FeRuCo₃Ni₃ (P-4m2, No. 115), superlattice, 1/1 stacking by r2SCAN+rVV10 -> net magnetic moment μ 1.52 μB per atom
Fe2SbTe (P-6m2) by DFT-HSE06 -> net magnetic moment μ 1.12 μB per atom
VSnSe₂S₂ (Pm, No. 6), superlattice, 1/1 stacking by DFT-r2SCAN -> net magnetic moment μ 0.16 μB per atom
infinite-layer CaFeO₂ (P4/mmm, No. 123) by DFT-r2SCAN -> net magnetic moment μ 0.86 μB per atom